half-monolayer (2×1) phase of O in triply coordinated sites on Mo(110), surface O atom (bonded to 3 Mo, and to Ga of the adsorbate; 0.1 Å above the adsorbate-free surface's top heavy atom) beside intact adsorbed GaMe3, surface coverage 0.89 nm⁻² by r2SCAN+rVV10 (remark: at best metastable, as a reacted form is lower) → smallest bond length d(O–Mo) 2.08 Å, largest bond length d(O–Mo) 2.11 Å, r(O_surf–Ga_ads) 2.04 Å